Calculated properties

At the r2SCAN level, Pb2HfSnO6 (space group P4/mmm, tetragonal) shows an energy of formation of -2.21 eV/atom. At the PET-MAD-S 1.6 (machine-learned potential) level, KLiZnS2 (space group I-4m2, tetragonal) shows an energy of formation of -1.35 eV/atom. At the r2SCAN level, La2Pd3ZnSb4 (space group P-4m2) shows an energy of formation of -0.85 eV/atom. According to r2SCAN, YRu2Hg3 (space group P6/mmm) has an energy of formation of 0.22 eV/atom. At the r2SCAN level, HfPt2Se6 (space group C2/m) (remark: doubtful: it includes the strain energy of another functional's geometry) shows an energy of formation of -0.78 eV/atom. According to MACE-MPA-0 (machine-learned potential), Nb15Mo (space group Cmmm, orthorhombic) has an energy of formation of -0.02 eV/atom. According to MACE-MPA-0 (machine-learned potential), CaAu5Ga2 (space group Immm, orthorhombic) has an energy of formation of -0.38 eV/atom. According to rVV10, TaWSSe3 (space group P-3m1) has an energy of formation of -0.67 eV/atom. According to MACE-MPA-0 (machine-learned potential), LaGdBiO2 (space group P4/mmm, tetragonal) has an energy of formation of -2.77 eV/atom. At the r2SCAN+rVV10 level, Re2Sn3Te10 (space group P-3m1, trigonal) shows an energy of formation of 0.07 eV/atom. At the HSE06 level, NaCaLuH6 (space group P-6, hexagonal) shows an energy of formation of -0.57 eV/atom. At the r2SCAN level, Gd2Ni8GaGe (space group Immm, orthorhombic) shows an energy of formation of -0.45 eV/atom. According to SevenNet-l3i5 (machine-learned potential), Ta8AlP3 (space group P422, tetragonal) has an energy of formation of -0.59 eV/atom. At the r2SCAN+rVV10 level, Co4NiAl5 (space group P4/mmm, tetragonal) shows an energy of formation of -0.55 eV/atom. According to r2SCAN, YBiCu2Te4 (space group P2/m, monoclinic) has an energy of formation of -0.59 eV/atom. At the SevenNet-l3i5 (machine-learned potential) level, Sc3RuIr2Ga3 (space group P-62m, hexagonal) shows an energy of formation of -0.81 eV/atom. At the RPA@r2SCAN level, In2BiSe (space group P4/mmm, tetragonal) shows an energy of formation of -0.23 eV/atom. At the r2SCAN level, TaRu5CoAl5 (space group I-4m2, tetragonal) shows an energy of formation of -0.73 eV/atom. According to HSE06, Pb2Te3 (space group C2/c, monoclinic) (remark: doubtful: it includes the strain energy of another functional's geometry) has an energy of formation of -0.29 eV/atom. At the rev-vdW-DF2 level, CrRuBr6 (space group C2/m, monoclinic) shows an energy of formation of -0.65 eV/atom. According to LDA, Ni2Se3 (space group Cmcm, orthorhombic) (remark: doubtful: it includes the strain energy of another functional's geometry) has an energy of formation of -0.20 eV/atom. At the LDA level, C8Br8O2Te2 (space group P-1) (remark: doubtful: it includes the strain energy of another functional's geometry) shows an energy of formation of 0.06 eV/atom. At the PET-OMat-S (machine-learned potential) level, AuCo2Sn2 (space group Pmma) shows an energy of formation of -0.08 eV/atom. At the SevenNet-0 (machine-learned potential) level, Mg3Hg4Se7 (space group R3m) (R3m order with 29% unlike pairs) shows an energy of formation of -0.64 eV/atom. At the HSE06 level, ordered LaSi0.25Ge0.75 (space group Cm, monoclinic) shows an energy of formation of -0.92 eV/atom. At the HSE06 level, Hg2CaGe (space group Fm-3m, cubic) shows an energy of formation of -0.24 eV/atom. According to r2SCAN, Ag12Zn3Sn (space group P4/mmm) (remark: doubtful: it includes the strain energy of another functional's geometry) has an energy of formation of 0.02 eV/atom. According to r2SCAN+rVV10, AlB5N5P (space group P-6m2, hexagonal) has an energy of formation of 0.93 eV/atom. According to mBEEF, CrFe2AuN (space group P4/mmm) (remark: doubtful) has an energy of formation of -0.14 eV/atom. According to LDA, PbMg2Se3 (space group P21/m) (remark: doubtful: it includes the strain energy of another functional's geometry) has an energy of formation of -1.05 eV/atom. According to LDA, Cu2PtNiAl4 (space group Imma, orthorhombic) (remark: doubtful: it includes the strain energy of another functional's geometry) has an energy of formation of -0.57 eV/atom. According to AM05, Ir2Pt7 (space group P-31m, trigonal) has an energy of formation of 0.05 eV/atom.